Calculated properties

With r²SCAN, we obtain for Ca2Rb2Si3O9 (Pc, No. 7) (remark: without LO-TO splitting) an ω_max(Γ) of 1069 1/cm.

Calculations on Ba3GeTe4 (Pmn21, No. 31) with r2SCAN+rVV10 (remark: has imaginary modes; without LO-TO splitting) yield an ω_max(Γ) of 163 1/cm.